DFT results

MEAM (force field) gives diamond (C) (uniaxially strained by -0.8% along [001]) an E_strain of 0.449 meV per atom and a uniaxial tensile stress (negative in compression) of -3.180 GPa.
rigid-ion Morse (force field) gives rutile SnO2 [P42/mnm] (-2% biaxial strain in the (001) plane) an E_strain of 12.59 meV per atom and an avg. in-plane stress (+ = tension) of -8.675 GPa.
PET-MAD-S 1.6 (machine-learned potential) predicts that Al2 As3 B1 [#156] (shear strain of +2.4% between the [1-100] and [0001] directions) has an E_strain of 1.432 meV per atom and a shear stress σ_s of 1.050 GPa.
DFT (LDA) predicts that argutite (GeO2) (biaxial ε_∥ = +1.5%, (100) plane) has an E_strain of 4.456 meV per atom and an avg. in-plane stress (+ = tension) of 5.213 GPa.